Relaxed structures from a DFT study of Mg substituting for Ni at the coincidence interface of NiAl(110) with O-terminated α-quartz SiO2(0001)

They can include metastable forms and reference structures, such as a clean host or a free molecule. Learned potentials proposed many of the starting structures, and made any amorphous part.

A periodic cell (Al92MgNi91O96Si40), relaxed in r2SCAN with the first 54 atoms held:
320
Lattice="8.5906 0 0 0 20.2483 0 -0.2055 -1.1179 22.9978" pbc="T T T"
Al 0.323 1.729 0.011
Al 5.979 9.548 0.025
Al 0.394 13.598 -0.001
Ni 4.376 11.595 0.145
Ni 4.623 15.631 0.084
Ni 7.573 15.771 0.084
Al 6.074 5.73 0.183
Ni 1.766 19.882 0.2
Ni 4.412 19.917 0.238
Ni 7.407 20.069 0.189
Ni 7.306 3.6 0.286
Ni 2.131 4.267 0.263
Ni 1.568 7.398 0.301
Ni 7.726 11.599 0.334
Ni 4.506 3.777 0.377
Ni 7.671 7.635 0.387
Ni 3.167 9.546 0.438
Ni 1.755 11.624 0.533
O 2.204 10.683 20.132
Si 1.721 12.199 20.113
Si 6.151 -0.818 20.418
Si 1.805 7.101 20.401
Si 5.924 9.851 20.381
Si 6.051 14.707 20.443
Si 1.688 17.089 20.406
Si 5.831 4.633 20.533
Si 1.35 2.234 20.606
O 5.475 0.411 21.19
O 1.165 8.38 21.202
O 6.087 8.532 21.294
O 2.344 15.921 21.348
O 1.01 3.581 21.419
O 5.422 11.062 21.354
O 6.557 13.489 21.383
O 5.229 15.69 21.448
O 6.41 18.176 21.432
O 2.326 6.003 21.451
Al 2.36 9.73 21.535
O 0.728 17.831 21.503
O 6.87 3.853 21.569
O 1.46 12.817 21.64
O 1.416 0.973 21.668
O 4.889 5.296 21.715
Al -0.101 4.444 22.546
Al 3.287 5 22.596
Al 5.874 12.322 22.563
Al 5.809 16.915 22.613
Al 5.644 0.659 22.918
Al 0.334 8.46 22.94
Al 3.006 16.685 22.894
Al 0.069 16.781 22.876
Al 2.833 0.674 22.972
Al 2.891 12.56 22.989
Ni 1.487 14.754 22.977
Ni 4.699 13.745 1.827
Ni 4.657 17.799 1.849
Ni 7.377 17.821 1.786
Ni 7.424 13.749 1.921
Ni 1.734 17.776 1.921
Ni 1.724 1.569 2.047
Ni 7.422 1.659 1.993
Al 0.364 3.668 2.02
Al 0.323 15.751 1.989
Al 3.176 15.76 1.959
Al 6.056 15.775 1.994
Al 0.271 19.824 2.045
Ni 4.561 1.617 2.054
Ni 4.498 5.682 2.069
Ni 7.558 5.664 2.064
Al 3.198 7.747 2.058
Al 6.01 7.662 2.085
Ni 7.482 9.678 2.054
Al 6.047 11.725 2.063
Ni 1.757 13.724 2.096
Al 3.121 19.816 2.121
Al 6 19.87 2.055
Al 3.116 3.609 2.241
Al 6.001 3.677 2.193
Ni 1.764 5.714 2.178
Ni 4.723 9.723 2.185
Al 3.27 11.71 2.247
Al 0.373 7.719 2.265
Ni 1.692 9.74 2.312
Al 0.285 11.741 2.317
Ni 1.756 15.772 3.99
Ni 4.622 15.808 4.021
Ni 7.443 15.788 4.044
Al 0.276 17.788 3.972
Al 3.174 17.794 3.984
Al 6.033 17.816 3.985
Ni 4.593 19.828 4.049
Ni 7.454 19.831 4.048
Al 0.281 1.613 4.053
Al 3.141 1.605 4.107
Al 6.028 1.622 4.076
Ni 4.587 3.646 4.148
Ni 7.497 3.64 4.089
Al 0.316 5.674 4.14
Al 6.039 5.665 4.102
Ni 4.612 7.678 4.086
Ni 7.445 7.674 4.111
Al 0.294 13.786 4.116
Al 3.228 13.781 4.086
Al 6.025 13.783 4.053
Ni 1.689 19.822 4.078
Ni 1.681 3.642 4.152
Al 3.16 5.678 4.157
Ni 1.795 7.714 4.169
Al 0.285 9.733 4.212
Al 3.217 9.725 4.194
Al 6.071 9.715 4.157
Ni 4.667 11.738 4.202
Ni 1.783 11.751 4.229
Ni 7.415 11.777 4.202
Ni 1.735 17.823 5.997
Ni 7.447 17.808 6.046
Ni 4.581 17.856 6.048
Ni 1.676 1.624 6.109
Ni 7.48 1.639 6.103
Ni 4.599 1.681 6.086
Al 3.115 3.668 6.138
Al 6.067 3.667 6.142
Ni 4.606 5.66 6.145
Ni 7.494 5.693 6.147
Al 6.036 7.699 6.133
Ni 1.792 13.783 6.133
Al 0.322 15.803 6.083
Al 3.176 15.81 6.094
Al 6.011 15.817 6.11
Al 0.28 19.838 6.083
Al 3.143 19.863 6.078
Al 6.028 19.863 6.054
Al 0.308 3.679 6.176
Ni 1.716 5.722 6.177
Al 0.31 7.73 6.161
Al 3.2 7.714 6.15
Ni 4.639 9.73 6.213
Ni 7.467 9.746 6.181
Ni 1.747 9.763 6.208
Al 0.302 11.775 6.216
Al 3.21 11.768 6.21
Al 6.054 11.778 6.235
Ni 4.623 13.791 6.184
Ni 7.433 13.808 6.16
Ni 4.596 -0.346 8.033
Al 3.124 1.648 8.04
Al 0.307 17.827 8.016
Ni 7.455 -0.362 8.079
Al 6.043 1.632 8.07
Al 0.294 1.651 8.143
Ni 4.536 3.68 8.098
Al 3.159 5.702 8.139
Al 6.082 5.692 8.102
Ni 1.799 7.742 8.128
Ni 7.439 7.742 8.139
Al 0.353 13.813 8.073
Al 3.148 17.866 8.063
Al 5.969 17.869 8.079
Ni 1.681 -0.373 8.15
Ni 7.55 3.696 8.207
Al 0.284 5.756 8.221
Ni 4.606 7.712 8.154
Al 0.302 9.736 8.205
Al 3.191 9.737 8.177
Al 6.07 9.752 8.174
Ni 1.781 11.784 8.237
Al 3.227 13.78 8.221
Ni 1.784 15.797 8.199
Ni 4.56 15.822 8.21
Ni 7.461 15.823 8.152
Ni 1.719 3.703 8.265
Ni 4.629 11.74 8.257
Ni 7.454 11.787 8.318
Al 6.005 13.806 8.265
Ni 4.558 1.717 9.895
Ni 7.428 17.97 9.873
Ni 1.789 1.684 9.997
Ni 7.412 1.761 10.007
Al 5.978 3.685 10.032
Ni 1.766 5.703 10.023
Ni 4.665 5.757 9.96
Ni 4.664 9.702 10.021
Ni 1.674 13.739 10.047
Ni 7.652 13.715 9.958
Ni 4.527 17.78 10.011
Ni 1.662 17.926 10.001
Al 3.256 -0.342 10.133
Ni 7.406 5.657 10.146
Ni 0.332 7.677 10.056
Ni 7.441 9.645 10.103
Ni 1.755 9.729 10.052
Ni 5.954 -0.335 10.164
Al 6.075 7.714 10.227
Al 0.301 15.947 10.218
Al 3.236 11.672 10.327
Al 3.069 15.86 10.342
Al 0.106 -0.255 10.354
Al 3.148 7.712 10.426
Al 0.353 11.71 10.353
Mg 6.113 15.733 10.449
Al 3.241 3.746 10.483
Al 6.03 11.807 10.535
Al 0.388 3.651 10.616
O 4.511 12.429 11.608
O 7.625 11.241 11.681
O 3.108 14.647 11.722
O 8.025 15.54 11.78
Al 5.647 1.2 11.928
Al 6.147 18.373 11.922
Al 0.938 8.006 12.216
Al 1.294 18.446 12.213
O 0.204 -0.366 12.327
O 0.645 4.179 12.334
O 3.632 4.161 12.267
Al 5.265 5.394 12.287
O 7.073 5.588 12.309
O 2.763 7.95 12.303
O 4.622 17.436 12.261
Si 3.879 13.558 12.662
O 7.104 1.606 12.798
O 2.666 19.135 13.02
O 4.447 1.719 13.078
O 0.445 9.389 13.115
Si 8.344 5.176 13.199
O 4.985 6.842 13.17
Si 8.133 10.693 13.174
Si 7.988 16.282 13.218
O 7.106 17.593 13.161
Si 8.232 0.705 13.453
Si 4.011 3.168 13.504
O 5.078 14.335 13.472
Si 3.932 18.281 13.453
Si 3.819 7.821 13.553
O 0.918 17.045 13.566
O 0.628 6.593 13.705
O 2.921 12.744 13.718
O 0.39 11.935 13.803
O 5.173 19.301 13.835
O 5.301 4.167 13.939
O 0.817 1.65 14.003
O 4.409 9.261 14.001
O 6.794 10.393 14.002
O 7.497 15.177 14.296
O 7.791 4.59 14.622
O 7.584 -0.172 14.679
O 2.954 3.075 14.714
Si 1.734 12.151 14.687
O 3.385 17.323 14.657
O 2.983 7.176 14.779
Si 6.047 14.576 14.77
Si 5.704 9.633 14.896
Si 1.806 17.212 15.011
Si 6.108 -0.633 15.15
Si 1.765 2.09 15.218
Si 6.309 4.383 15.23
Si 1.453 6.926 15.172
O 2.033 10.739 15.44
O 6.203 13.153 15.504
O 6.292 8.286 15.584
O 5.465 15.664 15.816
O 1.481 15.858 15.752
O 1.302 18.5 15.825
O 2.292 0.729 15.893
O 0.936 8.295 15.857
O 1.463 13.236 15.852
O 5.393 0.559 15.959
O 5.821 5.685 16.036
O 5.286 10.685 16.038
O 6.125 18.273 16.014
O 6.211 3.072 16.131
O 1.406 5.645 16.134
O 0.991 2.975 16.331
Si 1.547 9.652 16.555
Si 5.727 12.106 16.65
Si 6.054 7.146 16.703
Si 1.525 14.579 16.726
Si 1.761 -0.504 16.78
Si 5.783 16.91 16.805
Si 5.683 1.786 16.957
Si 1.25 4.359 17.115
O 2.836 9.256 17.437
O 4.406 12.629 17.402
O 0.371 10.258 17.487
O 7.392 7.041 17.613
O 4.768 7.493 17.603
O 2.893 14.709 17.571
O 0.496 -0.046 17.666
O 4.29 2.164 17.685
O 6.948 11.942 17.671
O 0.211 14.646 17.662
O 7.124 16.654 17.664
O 4.461 17.102 17.722
O 3.019 19.297 17.666
O 6.831 1.358 17.987
O 2.6 4.205 18.029
O -0.1 4.622 17.978
Si 3.867 8.541 18.446
Si 3.848 13.73 18.431
Si 8.056 11.132 18.51
Si 8.176 15.837 18.561
Si 3.893 18.337 18.613
Si 8.096 0.684 18.715
Si 7.956 5.98 18.691
Si 3.619 3.158 18.762
O 0.838 16.719 19.079
O 4.814 9.604 19.203
O 0.363 12.267 19.248
O 5.117 14.41 19.152
O 5.205 19.073 19.156
O 0.652 6.574 19.427
O 0.25 1.895 19.483
O 4.864 3.887 19.501
O 3.051 7.687 19.558
O 7.324 10.207 19.614
O 2.911 13.115 19.568
O 6.747 5.656 19.707
O 7.596 -0.416 19.779
O 2.79 2.337 19.872
O 7.424 15.337 19.882
O 2.957 17.929 19.858

A periodic cell (Al92MgNi91O96Si40), relaxed in r2SCAN with the first 54 atoms held:
320
Lattice="8.5906 0 0 0 20.2483 0 -0.2055 -1.1179 22.9978" pbc="T T T"
Al 0.323 1.729 0.011
Al 5.979 9.548 0.025
Al 0.394 13.598 -0.001
Ni 4.376 11.595 0.145
Ni 4.623 15.631 0.084
Ni 7.573 15.771 0.084
Al 6.074 5.73 0.183
Ni 1.766 19.882 0.2
Ni 4.412 19.917 0.238
Ni 7.407 20.069 0.189
Ni 7.306 3.6 0.286
Ni 2.131 4.267 0.263
Ni 1.568 7.398 0.301
Ni 7.726 11.599 0.334
Ni 4.506 3.777 0.377
Ni 7.671 7.635 0.387
Ni 3.167 9.546 0.438
Ni 1.755 11.624 0.533
O 2.204 10.683 20.132
Si 1.721 12.199 20.113
Si 6.151 -0.818 20.418
Si 1.805 7.101 20.401
Si 5.924 9.851 20.381
Si 6.051 14.707 20.443
Si 1.688 17.089 20.406
Si 5.831 4.633 20.533
Si 1.35 2.234 20.606
O 5.475 0.411 21.19
O 1.165 8.38 21.202
O 6.087 8.532 21.294
O 2.344 15.921 21.348
O 1.01 3.581 21.419
O 5.422 11.062 21.354
O 6.557 13.489 21.383
O 5.229 15.69 21.448
O 6.41 18.176 21.432
O 2.326 6.003 21.451
Al 2.36 9.73 21.535
O 0.728 17.831 21.503
O 6.87 3.853 21.569
O 1.46 12.817 21.64
O 1.416 0.973 21.668
O 4.889 5.296 21.715
Al -0.101 4.444 22.546
Al 3.287 5 22.596
Al 5.874 12.322 22.563
Al 5.809 16.915 22.613
Al 5.644 0.659 22.918
Al 0.334 8.46 22.94
Al 3.006 16.685 22.894
Al 0.069 16.781 22.876
Al 2.833 0.674 22.972
Al 2.891 12.56 22.989
Ni 1.487 14.754 22.977
Ni 4.697 13.733 1.827
Ni 4.658 17.795 1.834
Ni 7.374 17.817 1.771
Ni 7.425 13.74 1.918
Al 3.173 15.747 1.942
Ni 1.735 17.769 1.896
Ni 7.422 1.652 2.013
Al 0.36 3.659 2.04
Al 0.328 15.737 1.968
Al 6.055 15.763 1.976
Al 0.27 19.826 2.034
Al 5.997 19.87 2.05
Ni 1.718 1.564 2.061
Ni 4.561 1.615 2.076
Ni 4.494 5.673 2.067
Ni 7.55 5.653 2.072
Al 3.196 7.736 2.053
Al 6.007 7.65 2.082
Ni 7.479 9.666 2.053
Al 6.046 11.713 2.064
Ni 1.755 13.708 2.096
Al 3.12 19.818 2.112
Al 6 3.663 2.207
Ni 1.76 5.706 2.183
Ni 4.722 9.709 2.187
Al 3.268 11.691 2.246
Al 3.109 3.599 2.254
Al 0.366 7.7 2.267
Ni 1.686 9.722 2.309
Al 0.281 11.722 2.316
Al 0.274 17.773 3.908
Al 3.175 17.777 3.935
Al 6.03 13.758 4.043
Ni 1.748 15.758 3.967
Ni 4.615 15.782 3.982
Ni 7.457 15.76 3.994
Al 6.034 17.796 3.95
Ni 1.685 19.811 4.05
Ni 4.585 19.81 4.035
Ni 7.46 19.821 4.03
Al 0.289 1.604 4.095
Al 3.122 1.592 4.14
Al 6.026 1.607 4.111
Ni 7.492 3.621 4.127
Al 6.03 5.639 4.112
Ni 4.609 7.662 4.073
Ni 7.433 7.652 4.107
Al 0.294 13.757 4.11
Al 3.216 13.754 4.078
Ni 1.68 3.627 4.196
Ni 4.576 3.616 4.173
Al 0.307 5.65 4.151
Al 3.157 5.651 4.165
Ni 1.792 7.688 4.165
Al 0.279 9.706 4.211
Al 3.213 9.702 4.19
Al 6.065 9.696 4.158
Ni 1.773 11.718 4.227
Ni 4.663 11.726 4.207
Ni 7.419 11.754 4.215
Ni 1.714 17.812 5.906
Al 3.135 15.767 6.042
Al 6.03 15.765 6.03
Ni 4.56 17.808 5.973
Ni 7.5 17.764 5.953
Al 6.039 19.829 6.017
Ni 4.559 1.622 6.132
Ni 4.602 5.62 6.144
Al 3.2 7.676 6.138
Al 6.023 7.657 6.136
Ni 1.768 13.722 6.141
Al 0.353 15.754 6.052
Al 0.275 19.822 6.064
Al 3.134 19.839 6.059
Ni 1.674 1.6 6.238
Ni 7.5 1.609 6.163
Al 0.301 3.642 6.235
Al 3.114 3.62 6.196
Al 6.043 3.619 6.176
Ni 7.474 5.647 6.165
Ni 1.71 5.681 6.181
Al 0.3 7.687 6.152
Ni 1.743 9.721 6.201
Ni 4.632 9.699 6.208
Ni 7.457 9.698 6.178
Al 0.294 11.733 6.233
Al 3.204 11.729 6.208
Al 6.049 11.749 6.239
Ni 4.609 13.757 6.157
Ni 7.458 13.758 6.173
Al 6.039 17.784 7.885
Ni 4.507 15.803 8.024
Ni 7.555 15.772 8.025
Al 0.332 17.78 7.974
Al 3.092 17.811 7.957
Ni 4.622 19.817 7.982
Al 6.01 1.575 8.063
Al 6.033 5.638 8.128
Al 3.167 5.653 8.134
Ni 1.801 7.695 8.098
Ni 7.434 7.69 8.13
Al 0.366 13.758 8.145
Ni 1.667 19.818 8.088
Ni 7.45 19.833 8.068
Al 3.091 1.589 8.214
Ni 4.517 3.593 8.198
Al 0.28 5.713 8.238
Ni 4.578 7.669 8.162
Al 0.292 9.706 8.188
Al 3.179 9.705 8.171
Al 6.064 9.724 8.164
Ni 1.787 11.749 8.247
Al 3.211 13.751 8.199
Al 5.963 13.83 8.242
Al 0.326 1.601 8.326
Ni 7.512 3.628 8.265
Ni 4.623 11.724 8.257
Ni 7.41 11.786 8.344
Ni 1.788 15.743 8.325
Ni 1.711 3.644 8.37
Ni 4.648 17.751 9.718
Ni 7.375 17.78 9.77
Ni 7.509 13.82 9.945
Ni 6.055 15.788 9.883
Ni 4.627 1.552 9.993
Ni 7.27 1.637 10.011
Ni 1.813 5.674 10.025
Ni 0.365 7.677 10.034
Ni 4.643 9.701 10.006
Ni 1.724 9.75 10.046
Ni 1.68 17.902 9.977
Al 3.319 19.727 9.995
Al 5.959 3.645 10.123
Ni 4.605 5.702 10.058
Ni 7.351 5.716 10.119
Ni 7.461 9.64 10.08
Ni 1.776 13.688 10.102
Al 6.034 7.752 10.154
Ni 5.979 19.746 10.203
Al -0.034 -0.462 10.304
Al 3.244 11.667 10.345
Al 0.307 11.774 10.335
Al 0.243 15.904 10.301
Al 3.239 3.709 10.426
Al 3.126 7.718 10.429
Al 3.301 15.855 10.362
Al 0.238 3.737 10.477
Al 6.038 11.765 10.564
O 4.564 12.386 11.622
O 7.624 11.33 11.71
O 3.154 14.584 11.665
Al 5.965 17.612 11.696
Al 5.809 1.096 11.986
O 0.178 15.405 12.005
O 3.066 3.313 12.2
O 0.513 4.139 12.236
Al 5.474 5.7 12.182
Al 0.981 8.153 12.157
Al 1.447 18.433 12.197
O 0.374 -0.311 12.255
Mg 2.747 1.054 12.303
O 7.216 5.882 12.272
O 2.789 8.009 12.329
O 4.464 17.301 12.585
Si 3.944 13.546 12.652
O 7.212 1.607 12.908
O 7.148 17.375 12.956
O 2.79 19.352 13.005
Si 8.393 5.238 13.145
O 0.429 9.444 13.14
O 4.561 1.596 13.202
O 5.055 6.975 13.231
Si 8.134 10.765 13.193
Si 8.191 16.214 13.238
Si 8.362 0.67 13.441
Si 4.023 3.094 13.468
O 5.13 14.313 13.476
Si 3.838 7.906 13.582
Si 4.008 18.429 13.597
O 5.199 4.259 13.702
O 0.721 6.566 13.708
O 2.964 12.743 13.707
O 0.974 17.267 13.685
O 1.123 1.555 13.847
O 0.411 11.988 13.824
O 5.287 19.389 13.887
O 4.391 9.356 14.038
O 6.794 10.46 14.019
O 7.582 15.173 14.332
O 7.706 4.617 14.499
O 7.767 -0.192 14.69
Si 1.773 12.183 14.686
O 3.117 3.008 14.813
O 3.031 7.211 14.804
Si 6.101 14.609 14.757
Si 5.707 9.7 14.915
O 3.351 17.721 14.906
Si 6.212 4.447 15.075
Si 6.261 -0.62 15.165
Si 1.854 2.084 15.238
Si 1.495 6.943 15.167
Si 1.802 17.345 15.151
O 2.039 10.763 15.446
O 6.242 13.211 15.548
O 6.289 8.342 15.593
O 1.581 15.889 15.72
O 0.952 8.304 15.849
O 5.474 15.725 15.757
O 2.28 0.705 15.924
O 6.074 3.117 15.949
O 5.748 5.736 15.905
O 1.53 13.274 15.853
O 5.553 0.553 16.006
O 6.278 18.272 15.999
O 1.428 5.651 16.119
O 5.3 10.738 16.067
O 1.175 18.498 16.073
O 0.968 3.004 16.215
Si 1.547 9.671 16.551
Si 6.029 7.158 16.658
Si 5.737 12.161 16.671
Si 1.557 14.622 16.716
Si 5.796 16.941 16.778
Si 1.715 -0.459 16.896
Si 5.69 1.866 16.913
Si 1.244 4.361 17.079
O 2.831 9.268 17.441
O 4.398 12.675 17.397
O 0.358 10.27 17.475
O 4.285 2.184 17.643
O 7.368 6.982 17.558
O 4.757 7.489 17.586
O 0.218 14.694 17.616
O 2.891 14.761 17.614
O 4.439 17.192 17.631
O 0.452 0.118 17.686
O 6.939 11.977 17.712
O 7.071 16.639 17.713
O 2.978 -0.851 17.79
O -0.1 4.607 17.947
O 6.836 1.584 17.995
O 2.581 4.168 17.992
Si 3.864 8.542 18.44
Si 3.84 13.756 18.444
Si 8.052 11.142 18.513
Si 8.17 15.84 18.564
Si 3.889 18.359 18.617
Si 8.034 0.804 18.735
Si 3.614 3.151 18.749
Si 7.955 5.966 18.669
O 0.823 16.737 19.082
O 4.817 9.594 19.201
O 0.369 12.274 19.245
O 5.114 14.435 19.154
O 5.216 19.065 19.156
O 0.647 6.573 19.414
O 0.201 1.976 19.527
O 4.845 3.89 19.502
O 3.048 7.679 19.547
O 7.326 10.205 19.614
O 2.915 13.115 19.574
O 7.559 -0.35 19.745
O 6.748 5.638 19.687
O 2.775 2.312 19.838
O 7.444 15.305 19.887
O 2.98 17.89 19.856

A periodic cell (Al92MgNi91O96Si40), relaxed in r2SCAN with the first 54 atoms held:
320
Lattice="8.5906 0 0 0 20.2483 0 -0.2055 -1.1179 22.9978" pbc="T T T"
Al 0.323 1.729 0.011
Al 5.979 9.548 0.025
Al 0.394 13.598 -0.001
Ni 4.376 11.595 0.145
Ni 4.623 15.631 0.084
Ni 7.573 15.771 0.084
Al 6.074 5.73 0.183
Ni 1.766 19.882 0.2
Ni 4.412 19.917 0.238
Ni 7.407 20.069 0.189
Ni 7.306 3.6 0.286
Ni 2.131 4.267 0.263
Ni 1.568 7.398 0.301
Ni 7.726 11.599 0.334
Ni 4.506 3.777 0.377
Ni 7.671 7.635 0.387
Ni 3.167 9.546 0.438
Ni 1.755 11.624 0.533
O 2.204 10.683 20.132
Si 1.721 12.199 20.113
Si 6.151 -0.818 20.418
Si 1.805 7.101 20.401
Si 5.924 9.851 20.381
Si 6.051 14.707 20.443
Si 1.688 17.089 20.406
Si 5.831 4.633 20.533
Si 1.35 2.234 20.606
O 5.475 0.411 21.19
O 1.165 8.38 21.202
O 6.087 8.532 21.294
O 2.344 15.921 21.348
O 1.01 3.581 21.419
O 5.422 11.062 21.354
O 6.557 13.489 21.383
O 5.229 15.69 21.448
O 6.41 18.176 21.432
O 2.326 6.003 21.451
Al 2.36 9.73 21.535
O 0.728 17.831 21.503
O 6.87 3.853 21.569
O 1.46 12.817 21.64
O 1.416 0.973 21.668
O 4.889 5.296 21.715
Al -0.101 4.444 22.546
Al 3.287 5 22.596
Al 5.874 12.322 22.563
Al 5.809 16.915 22.613
Al 5.644 0.659 22.918
Al 0.334 8.46 22.94
Al 3.006 16.685 22.894
Al 0.069 16.781 22.876
Al 2.833 0.674 22.972
Al 2.891 12.56 22.989
Ni 1.487 14.754 22.977
Ni 4.696 13.734 1.823
Ni 4.658 17.792 1.835
Ni 7.371 17.817 1.769
Ni 7.421 13.74 1.913
Al 3.17 15.748 1.938
Ni 1.733 17.772 1.903
Ni 7.418 1.651 2.005
Al 0.357 3.656 2.034
Al 0.323 15.739 1.967
Al 6.055 15.764 1.974
Al 0.265 19.825 2.045
Ni 1.716 1.563 2.062
Ni 4.563 1.612 2.074
Ni 4.489 5.675 2.062
Ni 7.552 5.653 2.06
Al 3.192 7.738 2.055
Al 6.002 7.652 2.081
Ni 7.473 9.664 2.06
Al 6.044 11.712 2.066
Ni 1.752 13.709 2.092
Al 3.121 19.818 2.122
Al 5.999 19.867 2.06
Al 3.111 3.596 2.25
Al 5.998 3.663 2.203
Ni 1.758 5.704 2.18
Ni 4.718 9.711 2.195
Al 3.264 11.69 2.247
Al 0.365 7.703 2.264
Ni 1.683 9.724 2.313
Al 0.276 11.72 2.316
Ni 1.746 15.756 3.948
Al 0.263 17.775 3.917
Al 3.177 17.779 3.938
Al 6.022 13.754 4.038
Ni 4.611 15.778 3.973
Ni 7.448 15.757 3.999
Al 6.031 17.795 3.958
Al 0.271 1.599 4.089
Al 3.133 1.587 4.133
Al 6.027 1.601 4.108
Ni 7.484 3.63 4.119
Al 0.303 5.65 4.138
Al 6.024 5.643 4.103
Ni 4.6 7.66 4.076
Ni 7.431 7.654 4.103
Al 0.289 13.758 4.099
Al 3.208 13.751 4.07
Ni 1.68 19.816 4.075
Ni 4.592 19.811 4.061
Ni 7.45 19.816 4.062
Ni 1.673 3.62 4.175
Ni 4.582 3.619 4.168
Al 3.153 5.649 4.161
Ni 1.783 7.688 4.165
Al 0.27 9.704 4.219
Al 3.201 9.702 4.198
Al 6.062 9.695 4.17
Ni 1.761 11.719 4.23
Ni 4.656 11.72 4.207
Ni 7.414 11.751 4.222
Ni 1.715 17.802 5.889
Al 0.347 15.762 6.033
Al 3.128 15.768 6.025
Al 6.017 15.774 6.033
Ni 4.558 17.812 5.992
Ni 7.481 17.77 5.978
Ni 4.592 1.622 6.14
Ni 4.598 5.614 6.144
Ni 7.476 5.651 6.141
Al 3.178 7.671 6.139
Al 6.02 7.659 6.124
Ni 1.752 13.727 6.138
Ni 4.589 13.756 6.137
Al 0.283 19.818 6.107
Al 3.127 19.835 6.078
Al 6.023 19.821 6.074
Ni 1.67 1.591 6.174
Ni 7.471 1.591 6.175
Al 0.29 3.632 6.21
Al 3.108 3.619 6.163
Al 6.054 3.609 6.175
Ni 1.691 5.672 6.169
Al 0.29 7.686 6.159
Ni 1.722 9.715 6.216
Ni 4.617 9.7 6.216
Ni 7.456 9.709 6.21
Al 0.288 11.729 6.237
Al 3.179 11.725 6.207
Al 6.039 11.749 6.24
Ni 7.46 13.766 6.153
Al 6.02 17.774 7.948
Ni 4.472 15.816 8.02
Ni 7.576 15.78 8.015
Al 0.343 17.791 7.954
Al 3.073 17.819 7.958
Al 6.027 1.539 8.145
Al 3.135 1.587 8.105
Ni 4.519 3.602 8.139
Al 3.127 5.643 8.122
Al 6.062 5.615 8.105
Ni 1.774 7.691 8.123
Ni 4.575 7.655 8.117
Ni 7.41 7.665 8.118
Al 0.353 13.758 8.142
Ni 4.543 19.801 8.055
Ni 7.455 19.803 8.124
Ni 1.707 -0.4 8.22
Al 0.273 1.586 8.231
Al 0.263 5.699 8.237
Al 3.179 9.687 8.185
Al 6.053 9.699 8.187
Ni 4.589 11.711 8.235
Al 3.204 13.738 8.193
Al 5.958 13.867 8.171
Ni 1.704 3.629 8.295
Ni 7.537 3.614 8.263
Al 0.262 9.678 8.251
Ni 1.743 11.73 8.269
Ni 7.432 11.762 8.333
Ni 1.773 15.737 8.274
Ni 6.05 15.847 9.844
Ni 4.553 17.778 9.755
Ni 7.447 17.835 9.783
Ni 4.604 5.628 9.946
Ni 7.445 13.838 9.928
Ni 4.552 1.574 9.994
Ni 1.767 5.637 10.027
Ni 1.761 9.693 10.042
Ni 4.674 9.683 10.035
Ni 1.665 17.836 9.954
Ni 1.815 1.582 10.055
Ni 7.366 1.641 10.127
Al 5.956 3.585 10.065
Ni 0.318 7.646 10.075
Al 5.93 7.558 10.137
Ni 1.774 13.761 10.086
Ni 7.37 5.582 10.154
Ni 5.921 19.741 10.171
Al 0.106 -0.387 10.347
Al 3.159 11.641 10.342
Al 5.787 12.094 10.301
Al 0.222 15.885 10.315
Al 3.287 -0.495 10.438
Al 3.135 7.667 10.4
Al 0.331 11.912 10.366
Al 3.274 15.867 10.367
Al 3.221 3.635 10.512
Al 0.378 3.584 10.61
Mg 7.431 9.586 10.733
O 4.464 12.43 11.586
O 3.118 14.634 11.698
Al 6.003 17.531 11.66
O 7.984 11.166 11.758
O 0.184 15.378 12.022
Al 5.547 0.894 12.089
Al 1.365 18.383 12.184
O 0.312 -0.412 12.314
O 3.645 4.136 12.272
O 0.657 4.177 12.312
Al 5.275 5.377 12.28
O 7.084 5.568 12.296
O 2.823 7.904 12.277
Al 1.004 7.986 12.25
O 2.914 19.223 12.544
O 7.106 1.46 12.668
Si 3.913 13.582 12.662
O 4.61 17.187 12.687
O 7.231 17.414 12.895
O 4.441 1.709 13.15
Si 8.363 5.176 13.184
O 5.01 6.798 13.208
O 0.646 9.372 13.237
Si 8.206 16.216 13.24
Si 8.34 10.69 13.287
Si 8.281 0.667 13.391
Si 4.027 18.447 13.44
Si 4.021 3.17 13.527
Si 3.869 7.823 13.54
O 5.14 14.308 13.46
O 0.658 6.591 13.702
O 2.985 12.766 13.75
O 0.993 17.256 13.689
O 5.248 19.523 13.732
O 0.804 1.698 13.937
O 4.492 9.267 13.938
O 5.316 4.158 13.951
O 6.92 10.329 13.962
O 0.463 11.963 13.973
O 7.565 15.221 14.353
O 7.81 4.594 14.609
O 7.665 -0.161 14.662
O 2.94 3.089 14.719
O 2.998 7.246 14.778
Si 1.846 12.197 14.779
Si 6.089 14.624 14.753
O 3.3 17.951 14.806
Si 5.768 9.657 14.857
Si 6.167 -0.576 15.097
Si 1.827 17.395 15.141
Si 1.738 2.1 15.186
Si 6.332 4.399 15.231
Si 1.476 6.957 15.174
O 2.13 10.773 15.521
O 6.264 13.227 15.536
O 6.302 8.32 15.607
O 1.746 15.915 15.696
O 2.222 0.697 15.822
O 5.431 15.713 15.764
O 0.949 8.312 15.883
O 5.328 10.757 15.945
O 1.593 13.302 15.922
O 6.141 18.272 15.86
O 5.472 0.574 15.98
O 5.852 5.708 16.027
O 6.243 3.094 16.145
O 1.435 5.66 16.117
O 1.155 18.482 16.107
O 0.987 2.982 16.318
Si 1.569 9.667 16.583
Si 5.742 12.155 16.628
Si 6.065 7.165 16.707
Si 1.603 14.684 16.73
Si 5.749 16.971 16.736
Si 1.707 -0.427 16.862
Si 5.678 1.825 16.969
Si 1.25 4.375 17.095
O 4.4 12.673 17.358
O 2.836 9.244 17.475
O 0.373 10.281 17.486
O 0.214 14.8 17.547
O 4.252 2.207 17.63
O 7.395 7.068 17.628
O 4.77 7.482 17.606
O 4.399 17.231 17.597
O 0.456 0.132 17.689
O 6.926 11.944 17.687
O 2.901 14.787 17.679
O 7.044 16.724 17.674
O 2.978 -0.794 17.77
O -0.108 4.644 17.942
O 2.582 4.229 18.033
O 6.747 1.43 18.088
Si 3.853 13.733 18.441
Si 3.877 8.527 18.461
Si 8.052 11.147 18.513
Si 8.139 15.906 18.529
Si 3.87 18.397 18.599
Si 3.603 3.173 18.748
Si 7.956 5.987 18.686
Si 8.038 0.762 18.767
O 0.799 16.768 19.089
O 4.824 9.599 19.2
O 0.368 12.289 19.24
O 5.125 14.401 19.157
O 5.211 19.068 19.155
O 0.656 6.569 19.427
O 0.181 1.962 19.546
O 4.851 3.881 19.508
O 3.067 7.676 19.577
O 7.329 10.218 19.623
O 2.935 13.083 19.571
O 6.746 5.647 19.696
O 7.594 -0.401 19.787
O 2.768 2.32 19.834
O 7.418 15.323 19.839
O 2.966 17.904 19.837
